First-principles data

Task: estimate the r²SCAN result for HfSc2As2 in No. 127.
Answer: magnetic moment 0.00 μB/atom